Simulation summary

Crystal  Theory  Remark  Result
Y5Si3 in contact with Si(100), with interfacial Zn  r2SCAN with HSE06 band edges  this method failed its lab check  electron barrier 0.18 eV; hole barrier 0.94 eV
TiC in contact with 3C-SiC(100)  r2SCAN with HSE06 band edges  this method failed its lab check  electron barrier -0.13 eV; hole barrier 2.35 eV
1L-SnS contacted by Ti3C2Cl2  r2SCAN+rVV10  -  unrelaxed work of separation 0.257 J/m²; spacing 3.375 Å; work function of the contact 4.535 eV; change of vacuum level on adding the sheet 0.035 eV
AlAs(110)/LaRhO3(001) interface  r2SCAN+rVV10  -  work of separation 2.56 J/m²; shortest distance across 1.81 Å; interface dipole 1.04 eV